formula & symmetry & system & theory & remark & result \\
\hline
Cd3ZnSe2Te2 & P3m1 & -4.5% uniaxial strain along [0001] & DFT (PBEsol) & - & V/N 29.5 Å³/atom \\
TaWMo2 & P2/m & - & DFT (PBE) & - & V/N 16.4 Å³/atom \\
cubic WO3 & - & +0.75% biaxial strain in the (110) plane & DFT (PBEsol) & doubtful & directionally averaged hole effective mass (harmonic mean) 1.694 m₀ \\
SnSi6C & Cm & - & PET-OMat-S (machine-learned potential) & - & bulk modulus 90 GPa \\
Ba2SrHf3O9 & P-3m1 & - & DFT (PBEsol) & - & ΔHf -3.53 eV atom⁻¹ \\
Pb3ZnTe4 & R-3m & at 6 GPa & DFT (PBEsol) & - & a 4.243 Å; lattice parameter c 42.52 Å; crystallographic density Dx 8.996 g cm⁻³; average nearest-neighbour interatomic distance 2.988 Å; ⟨d⟩ from the Te site to its 6 NNs 3.028 Å \\
Cd3PBi & Cmme & - & DFT (PBE) & - & ΔHf 0.11 eV atom⁻¹ \\
ferroelectric LiNbO3 & R3c & - & DFT (PBEsol) & doubtful: it includes the strain energy of another functional's geometry & total-energy difference E − E_R-3c -25.77 meV/atom \\